1. hydroxylated α-cristobalite SiO₂(101) (single silanols, 4.9 OH/nm²), band of the bend of OH bonded to Al and Si (the higher in wavenumber of 2 such; one mode per cell) at the reacting site after the step O-SiMe3* + AlMe3 → O-AlMe2* + SiMe4 (earlier: SiMe3(NMe2) binds at O-H and loses NMe2 as HNMe2), 1.6 nm² cell: PBEsol (remark: such values missed their lab check in r2SCAN+rVV10; the product may have lower forms) harmonic vibrational wavenumber ν̃ 1189 cm-1